Q: What does rev-vdW-DF2 give for trigonal ordered MoS<sub>1.25</sub>Se<sub>0.5</sub>Te<sub>0.25</sub> [P3m1]?
A: The heat of formation is -0.8 eV/atom.

Task: estimate the r2SCAN+D3(BJ) result for trigonal S<sub>6</sub>SnZr<sub>2</sub> [P-3m1] ((0001) plane strained biaxially by -3.6%, remaining dimensions unchanged).
Answer: CBM effective mass 0.48 m0

Q: What does DFT-HSE06 give for CoPd4Ni2Cu [P4mm] (remark: doubtful: the cell isn't fully relaxed)?
A: The total magnetic moment per atom is 0.7 μB/atom.

Task: estimate the HSE06+D3(BJ) result for HfTi4S10 [P-3m1] (+3% biaxial strain in the (0001) plane, other dimensions held).
Answer: calculated E<sub>gap</sub> 1.0 eV

Q: What does DFT-PBEsol give for MgMnIn4Se8 [R3m] (remark: not the ground state)?
A: The average volume per atom is 25 Å^3/atom.

Q: What does DFT-r2SCAN give for rhombohedral Mg<sub>4</sub>Se<sub>5</sub>Sn [R-3m] ([0001]–[11-20] shear strain: +3.38%) (remark: doubtful)?
A: The CBM effective mass is 0.29 m0.

Q: What does DFT-HSE06 give for orthorhombic Fe<sub>2</sub>HfO [Cmmm] (↑↑↓)?
A: The total magnetic moment per atom is 0.4 μB/atom.

Task: estimate the SOGGA result for cubic ordered Ba<sub>0.5</sub>Ca<sub>0.5</sub>Ta<sub>0.5</sub>Nb<sub>0.5</sub>O<sub>3</sub> [F-43m].
Answer: near-Fermi-level density of states (DOS, window half-width ≈ 0.2 eV) 0.248 states/eV per atom